First-principles data

We ran hybrid DFT (HSE06) on CdZnSeTe [I212121] (at 6 GPa) and found that its longest Cd–neighbour distance in the first coordination sphere is 2.719 Å and its change in cell volume is -9.396 %.
We ran DFT (r2SCAN) on intermetallic V₃In [P4/mmm] and found that its a is 3.124 Å, its length of lattice vector c is 6.208 Å, its mass density is 7.333 g/cc, its mean nearest-neighbour distance is 2.630 Å and its average distance from V to its 9 nearest neighbors is 2.666 Å.
When CoPdPt2N [P4/mmm] (on the lattice of CoPdNi2N) is calculated with DFT (r2SCAN) (remark: without LO-TO splitting), the highest Γ-point phonon frequency is 709 cm-1.
When GaAl2P3 [Immm] is calculated with DFT-PBEsol, the formation energy is -0.26 eV atom⁻¹.
When BeAg₂GeTe₄ [I-42m] (in the unit cell of BeAg₂SnTe₄) is calculated with PET-OMAD-S (machine-learned potential) (remark: without LO-TO splitting), the highest Γ-point phonon frequency is 409 cm-1.
We ran HISS+SOC on BeCd4S5 [I-4] (at 0.5 GPa) and found that its calculated direct gap Eg,dir is 3.072 eV.
We ran SevenNet-0 (machine-learned potential) on ordered Ga₀.₄Al₀.₆As [Cm] (-0.8% uniaxial deformation along [100]) and found that its lowest optical-branch frequency at the BZ center (negative for an imaginary mode) is 74.66 cm-1.
When the calcium ruthenium nickel germanide Ca₂RuNiGe₂ [P-4m2] is calculated with DFT-PBEsol, the formation energy is -0.55 eV atom⁻¹.